SiHCl3 adsorbed on Ni/Si-terminated NiSi(111) precovered with 6.9 Cl per nm², 1.16 nm² cell by r²SCAN+rVV10//rev-vdW-DF2 (remark: the same calculation in rev-vdW-DF2 missed its lab check on clean surfaces) -> adsorption energy (negative if bound) -0.40 eV, change in adsorption energy from the clean surface (positive if weaker) 0.03 eV
Rh(EtCp)(cod) adsorbed on Rh(111) precovered with 10.2 H per nm², 1.57 nm² cell, cod: 1,5-cyclooctadiene by rev-vdW-DF2 (remark: this method missed its lab check on clean surfaces) -> adsorption energy (negative if bound) -1.40 eV, change in adsorption energy from the clean surface (positive if weaker) 0.17 eV
TiCl4 adsorbed on the Al-terminated Al3Ti(110) surface pre-covered by 10.0 Cl nm⁻², supercell area of 1.4 nm² by optB88-vdW//rev-vdW-DF2 (remark: the same calculation in rev-vdW-DF2 missed its lab check on clean surfaces; the surface itself rearranges; an adsorbed state may be short-lived; the layer has a lower arrangement that the search missed; may include a further rebuilding of the surface) -> adsorption energy (negative if bound) -0.55 eV
GaEt3 adsorbed on bare monoclinic HfO2(001), non-dissociative adsorption, θ = 0.95 nm⁻² by rev-vdW-DF2//r²SCAN+rVV10 (remark: not checked against measurements; the surface is metastable, as it has a lower form) -> adsorption energy (negative if bound) -1.49 eV
C6H5NH2 adsorbed on clean TaC(100), non-dissociative adsorption, θ = 0.78 nm⁻² by r²SCAN+rVV10 (remark: this method missed its lab check) -> adsorption energy (negative if bound) -1.56 eV
SrO-terminated tetragonal SrTiO3(001), hydroxylated with 3.3 two-Sr-bridging OH and 3.3 lattice OH per nm², with WF6 adsorbed, non-dissociative adsorption, θ = 0.83 nm⁻² by ωB97M-V//r²SCAN+rVV10 (remark: not checked against measurements; the real surface's reconstruction is left out; the surface is metastable, as it has a lower form; a bond of the surface opens) -> adsorption energy (negative if bound) -3.45 eV
Ru(acac)2(CO)2 adsorbed on Al-terminated RuAl(100) precovered with 11.2 H per nm², 1.61 nm² cell, acac: acetylacetonate by optB88-vdW//rev-vdW-DF2 (remark: the same calculation in rev-vdW-DF2 missed its lab check on clean surfaces) -> adsorption energy (negative if bound) -5.46 eV, change in adsorption energy from the clean surface (positive if weaker) -0.60 eV
Ta(NtBu)(NEt2)3 adsorbed on bare GaN(10-10), non-dissociative adsorption, θ = 0.55 nm⁻² by r²SCAN+rVV10 (remark: not checked against measurements; partly dissociated, with a bond stretched by over 18%) -> adsorption energy (negative if bound) -3.69 eV
GaMe3 adsorbed on InP(100)-(2×2), ending in P dimers with one H each, coverage 0.72 per nm², intact by rev-vdW-DF2//r²SCAN+rVV10 (remark: not checked against measurements; at best metastable, as a reacted form is lower in r2SCAN+rVV10) -> adsorption energy (negative if bound) -0.82 eV
InMe3 adsorbed on fluorinated α-Al2O3(0001), with 5.1 terminal F and 5.1 bridging F per nm², non-dissociative adsorption, θ = 0.73 nm⁻² by ωB97M-V//r²SCAN+rVV10 (remark: not checked against measurements; partly dissociated, with a bond stretched by over 18%; at best metastable, as a reacted form is lower in r2SCAN+rVV10; a bond of the surface opens) -> adsorption energy (negative if bound) -1.36 eV
BF3 on clean In0.5Ga0.5As(110), non-dissociative adsorption, θ = 0.69 nm⁻² by HSE06-D3//r²SCAN+rVV10 (remark: the same calculation in r2SCAN+rVV10 missed its lab check; the alloy is an ordered stand-in) -> adsorption energy (negative if bound) -0.55 eV
AlH(CH3)2 adsorbed on Al-terminated γ-TiAl(110) precovered with 17.5 Al per nm², supercell area of 1.37 nm² by optB88-vdW//rev-vdW-DF2 (remark: the same calculation in rev-vdW-DF2 missed its lab check on clean surfaces; an adsorbed state may be short-lived) -> adsorption energy (negative if bound) -1.45 eV, change in adsorption energy from the clean surface (positive if weaker) 0.05 eV
SiH2I2 on IrSi(011) (axes b < a < c), Si termination, precovered with 5.1 F per nm², supercell area of 1.57 nm² by RPBE//rev-vdW-DF2 (remark: the same calculation in rev-vdW-DF2 missed its lab check on clean surfaces; it may split as it lands) -> adsorption energy (negative if bound) 0.57 eV
acetic acid adsorbed on GaAs(100)-(2×2), ending in As-S pairs, non-dissociative adsorption, θ = 0.78 nm⁻² by rev-vdW-DF2//r²SCAN+rVV10 (remark: not checked against measurements) -> adsorption energy (negative if bound) -0.65 eV
(3-dimethylaminopropyl)dimethylindium adsorbed on hydroxylated bixbyite In2O3(111), with 3.4 bridging OH per nm², non-dissociative adsorption, θ = 0.56 nm⁻² by r²SCAN+rVV10 (remark: not checked against measurements; partly dissociated, with a bond stretched by over 18%; electrons probably enter the slab's conduction band, so it's sensitive to the cell and method; a bond of the surface opens) -> adsorption energy (negative if bound) -1.30 eV
SiH3Cl adsorbed on the PF3-precovered (4.3 nm⁻²), Co/Si-terminated CoSi(100) surface, supercell area of 1.17 nm² by RPBE//rev-vdW-DF2 (remark: the same calculation in rev-vdW-DF2 missed its lab check on clean surfaces; it may split as it lands) -> adsorption energy (negative if bound) 0.00 eV, change in adsorption energy from the clean surface (positive if weaker) 0.74 eV
AlHF2 adsorbed on Al-terminated NiAl(100) by rev-vdW-DF2 (remark: this method missed its lab check) -> adsorption energy (negative if bound) -2.51 eV, formation energy (against Al(s), HF(g) and H2(g)) -4.71 eV
SiHCl3 on NH-terminated θ-TaN(0001), a complete NH layer occupying the next N sites, non-dissociative adsorption, θ = 1.12 nm⁻² by r²SCAN+rVV10 (remark: not checked against measurements; an idealized termination) -> adsorption energy (negative if bound) -0.40 eV
Pt(MeCp)Me3 adsorbed on bare Si(100), with buckled dimers (p(2×2)), non-dissociative adsorption, θ = 0.85 nm⁻² by ωB97M-V//r²SCAN+rVV10 (remark: the same calculation in r2SCAN+rVV10 missed its lab check; partly dissociated, with a bond stretched by over 18%; at best metastable, as a reacted form is lower in r2SCAN+rVV10) -> adsorption energy (negative if bound) -3.09 eV
CH3OH on the Ru(10-15) surface at a p-cymene precoverage of 0.6 molecules nm⁻², 1.69 nm² cell, cymene: p-cymene by optB88-vdW//rev-vdW-DF2 (remark: the same calculation in rev-vdW-DF2 missed its lab check on clean surfaces; the search may have missed a lower arrangement of the layer) -> adsorption energy (negative if bound) -0.99 eV
atomic F adsorbed on Si-terminated Mo3Si(110) precovered with 17.7 Si per nm², 1.35 nm² cell by r²SCAN+rVV10//rev-vdW-DF2 (remark: the same calculation in rev-vdW-DF2 missed its lab check on clean surfaces; the search may have missed a lower arrangement of the layer) -> adsorption energy (negative if bound) -5.33 eV, change in adsorption energy from the clean surface (positive if weaker) -0.42 eV
H2O on Cl-precovered Ir(111) (7.8 Cl/nm²), supercell area of 1.03 nm² by RPBE//rev-vdW-DF2 (remark: the same calculation in rev-vdW-DF2 missed its lab check on clean surfaces; the layer rearranges into a higher form than its reference, and a lower one may exist; the search may have missed a lower arrangement of the layer) -> adsorption energy (negative if bound) -0.20 eV, change in adsorption energy from the clean surface (positive if weaker) -0.12 eV
single Cl atom on RuSi (CsCl type) (110) terminated by both Ru and Si, with 13.4 preadsorbed O per nm², supercell area of 0.97 nm² by rev-vdW-DF2 (remark: this method missed its lab check on clean surfaces; the surface itself rearranges; the layer rearranges into a higher form than its reference, and a lower one may exist; an adsorbed state may be short-lived; the layer has a lower arrangement that the search missed; may include a further rebuilding of the surface) -> adsorption energy (negative if bound) -2.92 eV, change in adsorption energy from the clean surface (positive if weaker) 0.12 eV
EtOH adsorbed on a free monolayer of MoSe2, non-dissociative adsorption, θ = 0.66 nm⁻² by ωB97M-V//r²SCAN+rVV10 (remark: not checked against measurements) -> adsorption energy (negative if bound) -0.33 eV
SiH4 on Si-terminated tetragonal WSi2(112) with 14.5 preadsorbed O atoms per nm², supercell area of 1.24 nm² by RPBE//rev-vdW-DF2 (remark: the same calculation in rev-vdW-DF2 missed its lab check on clean surfaces; the surface itself rearranges; the layer has a lower arrangement that the search missed; may include a further rebuilding of the surface) -> adsorption energy (negative if bound) 0.15 eV
SiHCl3 adsorbed on bare rutile SnO2(110), coverage 0.78 per nm², intact by RPBE-D3//r²SCAN+rVV10 (remark: not checked against measurements; depends on the slab's thickness; at best metastable, as a reacted form is lower in r2SCAN+rVV10) -> adsorption energy (negative if bound) -0.71 eV
InMe3 adsorbed on Pt(111), with a quarter layer of O in fcc hollows (2×2), coverage 0.94 per nm², intact by r²SCAN+rVV10 in VASP (remark: not checked against measurements; at best metastable, as a reacted form is lower in r2SCAN+rVV10) -> adsorption energy (negative if bound) -1.14 eV
SiH3(NMe2) adsorbed on hydroxylated MgO(111), with 13.1 bridging OH per nm², coverage 1.09 per nm², intact by HSE06-D3//r²SCAN+rVV10 (remark: not checked against measurements) -> adsorption energy (negative if bound) -0.60 eV
CoCp2 adsorbed on bare Mo(110), non-dissociative adsorption, θ = 0.89 nm⁻² by rev-vdW-DF2 (remark: the same calculation in r2SCAN+rVV10 missed its lab check; partly dissociated, with a bond stretched by over 18%) -> adsorption energy (negative if bound) -4.32 eV
PH3 adsorbed on the Cu(100)-c(2×2)-Cl adlayer surface (θ_Cl = 0.5 ML, 4-fold hollow sites), non-dissociative adsorption, θ = 0.99 nm⁻² by rev-vdW-DF2 (remark: not checked against measurements) -> adsorption energy (negative if bound) -0.17 eV
atomic Cl adsorbed on Ni-terminated δ-Ni2Si(100) (axes b < a < c) precovered with 5.7 SiCl per nm², supercell area of 1.05 nm² by rev-vdW-DF2 (remark: this method missed its lab check on clean surfaces; the layer rearranges into a higher form than its reference, and a lower one may exist) -> adsorption energy (negative if bound) -3.07 eV, change in adsorption energy from the clean surface (positive if weaker) 0.50 eV
NH2 on clean TiC(100), non-dissociative adsorption, θ = 0.82 nm⁻² by RPBE (remark: the same calculation in r2SCAN+rVV10 missed its lab check) -> adsorption energy (negative if bound) -1.83 eV